Calculated properties

formula & symmetry & system & method & remark & result \\
\hline
silicon & Fd-3m, #227 & substitutional Al on the Si site at the interstitial-type Frank partial dislocation, Burgers vector 1/3⟨111⟩, line along ⟨110⟩, fault plane (111), core structure: 5/7 ring, with every atom fourfold, one defect per 15.4 Å of line & r2SCAN meta-GGA & not checked against measurements & ε(0/-1) − E$_{VBM}$,bulk at the core 0.27 eV \\
Ge & Fd-3m & interstitial Cu at the 90° Shockley partial, Burgers vector 1/6⟨112⟩, line along ⟨110⟩, glide plane (111), core structure: glide set, with the double-period reconstruction, one defect per 16.1 Å of line & r2SCAN meta-GGA & not checked against measurements & ε(+1/-1) − E$_{VBM}$,bulk at the core 0.16 eV \\
silicon carbide & P6$_3$mc, #186 & vacancy on the C sublattice at the Si core of the 90° Shockley partial in the basal plane, 4H polytype, Burgers vector 1/3⟨1-100⟩, line along ⟨11-20⟩, glide plane (0001), core structure: glide set, with the double-period reconstruction, one defect per 12.3 Å of line & r2SCAN meta-GGA & not checked against measurements & charge transition level ε(0/-1) in the bulk, relative to the VBM 2.24 eV; charge transition level ε(-1/-2) in the bulk, relative to the VBM 2.36 eV \\
gallium nitride & P6$_3$mc, #186 & Ge_Ga at a c-type screw threading dislocation, screw dislocation, b = [0001], line parallel to b, lowest-energy core configuration found, 1 defect per 10.4 Å of dislocation length & r2SCAN meta-GGA & not checked against measurements & ε(+1/-1) − E$_{VBM}$,bulk at the core 2.18 eV \\
GaAs & F-43m & Zn on Ga's site at the Ga core of the 90° Shockley partial, Burgers vector 1/6⟨112⟩, line along ⟨110⟩, glide plane (111), core structure: glide set, with the double-period reconstruction, one defect per 16.0 Å of line & r2SCAN meta-GGA & not checked against measurements; includes the potential of a charged line, which depends on the cell & ε(+1/-1) − E$_{VBM}$,bulk at the core 0.58 eV \\
aluminum nitride & P6$_3$mc, #186 & vacant nitrogen site at a threading dislocation of mixed edge and screw character (Burgers vector a+c), b = 1/3⟨11-23⟩, line direction [0001], slip plane (1-100), lowest-energy core found, one defect every 10.0 Å along the line & r2SCAN meta-GGA & not checked against measurements & charge transition level ε(+2/+1) in the bulk, relative to the VBM 0.39 eV; charge transition level ε(+1/0) in the bulk, relative to the VBM 3.60 eV; charge transition level ε(0/-1) in the bulk, relative to the VBM 4.27 eV; charge transition level ε(-1/-2) in the bulk, relative to the VBM 4.64 eV \\